The reaction O-H* + HfCp(NMe2)3 → O-Hf(C5H5)(NMe2)2* + HNMe2 (HfCp(NMe2)3 = (cyclopentadienyl)tris(dimethylamido)hafnium) at a full inhibitor layer of hexanethiol (bound by HexSH + OH* → C6H13S* + H2O; 4.2 per nm²), less one molecule per cell, on amorphous HfO2 with 6.7 OH per nm² (1.19 nm² cell) was studied in optB88-vdW//r2SCAN+rVV10 (remark: not checked against measurements; a surface atom is drawn up, over an unknown barrier; one patch of a glass that a learned potential made), where its ΔEr for forming the adsorbed products from the non-interacting reactants equals -0.12 eV and its ΔE_rxn (separated reactants → separated products) equals 0.03 eV.

Within RPBE//rev-vdW-DF2, the reaction MoOCl4* + SiH3* → MoOCl3* + SiH3Cl* on Mo(321) (remark: this method puts whole depositions too far uphill) is found to have a reaction energy for separately adsorbed reactants and products of 0.10 eV.

The reaction SiH3Cl → SiH3* + Cl* (opening one of the surface's Si-O bonds) on dried non-crystalline SiO2 featuring exposed, strained Si sites and free OH groups at an areal density of 1.4 nm⁻² (surface cell area 1.45 nm²) was studied in ωB97M-V//r2SCAN+rVV10 (remark: not checked against measurements; one patch of a glass that a learned potential made; the slab has a lower form), where its ΔEr for forming the adsorbed products from the non-interacting reactants equals -1.41 eV.

Within r2SCAN+rVV10//rev-vdW-DF2, the surface reaction CH2NH_ads → CH2N_ads + H_ads on tetragonal MoSi2(110) terminated by both Mo and Si atoms (remark: not checked against measurements) is found to have a reaction energy for separately adsorbed reactants and products of 0.10 eV.

The reaction [C2H3O2]* + WCl5 → Cl* + [C2H3O2]WCl4* at a full inhibitor layer of acetic acid (bound by AcOH + OH* → C2H3O2* + H2O; 5.4 per nm²), less one molecule per cell, on amorphous Al2O3 with 7.2 OH per nm² (1.11 nm² cell) was studied in optB88-vdW//r2SCAN+rVV10 (remark: not checked against measurements; one patch of a glass that a learned potential made; the reference layer relaxed to a lower form; the slab has a lower form), where its ΔEr for forming the adsorbed products from the non-interacting reactants equals -0.53 eV.

*NH2 → *NH + *H over Ir(211) was studied in optB88-vdW//rev-vdW-DF2 (remark: not checked against measurements), where its reaction energy for separately adsorbed reactants and products equals 0.14 eV.

the reaction Ru(PhEt)* → Ru* + PhEt* on Ru(0001) (PhEt: ethylbenzene) was studied in RPBE//rev-vdW-DF2 (remark: this method puts whole depositions too far uphill), where its reaction energy for separately adsorbed reactants and products equals 0.34 eV.

Within optB88-vdW//rev-vdW-DF2, *CH3C(O)O → *CH2C(O)O + *H over Cu(111) (remark: not checked against measurements) is found to have a reaction energy for separately adsorbed reactants and products of 1.26 eV.

*RhH(PF3) → *Rh(PF3) + *H over Rh(111) was studied in optB88-vdW//rev-vdW-DF2 (remark: this method puts whole depositions too far uphill; a ligand is bound by another atom than usual), where its reaction energy for separately adsorbed reactants and products equals 0.19 eV.

Zr(CH2)(CH3)_ad → Zr(CH3)_ad + CH2_ad on ZrSi2(021) (Si-term., c < a < b) was studied in rev-vdW-DF2 (remark: this method puts whole depositions too far uphill), where its reaction energy for separately adsorbed reactants and products equals 0.32 eV.

the TiSi2(131) surface step SiF3I(ad) → SiF2I(ad) + F(ad) (Strukturbericht C54, Si/Ti-terminated, cell edges a < b < c) was studied in r2SCAN+rVV10//rev-vdW-DF2 (remark: not checked against measurements), where its reaction energy for separately adsorbed reactants and products equals -1.78 eV.

Within r2SCAN+rVV10//rev-vdW-DF2, SiClI(ads) → SiCl(ads) + I(ads) on CoSi(100) with mixed Co/Si termination (remark: not checked against measurements; the slab's lower magnetic state isn't used) is found to have a reaction energy for separately adsorbed reactants and products of 0.09 eV.

Within rev-vdW-DF2, W(CH3)* + H* → W* + CH4* on W(110) (remark: this method puts whole depositions too far uphill) is found to have a reaction energy for separately adsorbed reactants and products of 0.50 eV.

The etch step *TiCl + HCl(g) → *TiCl-Cl + H (on 1 O) (HCl splitting its H-Cl bond; once the site has reacted with 1 HCl) on bare anatase TiO2(101) surface (1.16 nm² supercell) was studied in rev-vdW-DF2//r2SCAN+rVV10 (remark: not checked against measurements; other bonds change too; the product isn't quite the equation's), where its ΔE from the separated reactants to the product equals -0.95 eV.

The reaction Mo(NMe2)4 → Mo(NMe2)3* + NMe2* (Mo(NMe2)4 = tetrakis(dimethylamido)molybdenum) on bare platinum(111) (surface cell area 1.07 nm²) was studied in r2SCAN+rVV10 (remark: not checked against measurements; its electronic state is in doubt; other bonds change too), where its reaction energy to the adsorbed products relative to the separated reactants (annealed surface) equals -4.17 eV.

The reaction PCl3 → PCl2* + Cl* (opening one of the surface's Si-Si bonds) on H-terminated Si(110) (one H per top-layer Si atom) (surface cell area 1.25 nm²) was studied in rev-vdW-DF2//r2SCAN+rVV10 (remark: not checked against measurements), where its reaction energy to the adsorbed products relative to the separated reactants (annealed surface) equals 0.20 eV.